{"compound": "Pd3Sn4", "space_group": "C2/m", "system": "(001) surface plane", "method": "the study of adsorption in HSE06+D4 (starting from r2SCAN's structures)", "ΔE_ads of H (HSE06-D4) [eV]": -0.03, "energy of adsorption of CO from the D4-corrected HSE06 hybrid functional [eV]": -0.90, "ΔΔE_ads(H − CO) with the D4-corrected HSE06 hybrid functional [eV]": 0.87}
{"compound": "CdInPSe", "space_group": "R3m", "method": "the study of doping limits (r2SCAN+rVV10, against HSE06's band edges)", "n-type doping limit (E_CBM − EF) [eV]": -0.47, "E_pin(p-type) − E_VBM [eV]": 0.51}
{"compound": "KBiTe2", "space_group": "R-3m", "method": "r²SCAN", "shear modulus G [GPa]": 17, "tensile modulus [GPa]": 42}
{"compound": "Re2Al", "space_group": "I4/mmm", "system": "(103) surface plane", "method": "GGA-PBEsol", "surface energy [J m⁻²]": 3.02}
{"compound": "CoGaGe2", "space_group": "Cmcm", "method": "GGA-PBEsol", "formation energy per atom [eV/atom]": -0.14}
{"compound": "manganese metagermanate ilmenite", "method": "r2SCAN+U", "formation energy per atom [eV/atom]": -2.00}
{"compound": "GaVO4 (gallium orthovanadate)", "space_group": "Cmcm", "system": "neutral vanadium vacancy", "method": "r2SCAN+U", "change in total supercell magnetisation on introducing a vacancy [Bohr magnetons]": 1}
{"compound": "Ga2MoO6", "space_group": "P42/mnm", "method": "r2SCAN+U+rVV10 (on a learned potential's structures, which DFT didn't relax again where its forces were small, with any size correction from that potential's own relaxations)", "activation energy for oxygen migration by the vacancy mechanism along the most favourable path [eV]": 1.08}
{"compound": "cubic ZrPt3", "method": "r²SCAN", "B0 [GPa]": 242}
{"compound": "NASICON-type silver titanium phosphate", "system": "NSP calculation", "method": "HSE", "formation energy per atom [eV/atom]": -2.51}
{"compound": "Ba3Si4P6", "space_group": "P21/m", "method": "r²SCAN", "r2SCAN electronic dielectric constant": 8.60}
{"compound": "Pd4Au3Pb", "space_group": "I4/mmm", "method": "r²SCAN", "B0 [GPa]": 150}